Compound & Space group & Case & Method & Calculated E$_{gap}$ [eV] \\
\hline
trigonal InAl$_{2}$N$_{3}$ & #164 & under biaxial strain of +2% in the (0001) plane & mBJ & 2.98 \\
orthorhombic ReMoS$_{3}$Se & #25 & under biaxial strain of -2.4% in the (010) plane & rev-vdW-DF2 & 0.00 \\
ZrS$_{2}$ & - & two-dimensional crystal, uniaxial strain ε$_{xx}$ = +1%, x ∥ shortest lattice vector & DFT-HSE06 & 2.09 \\
GeTiO4 & Cmmm & - & BLYP & 1.02 \\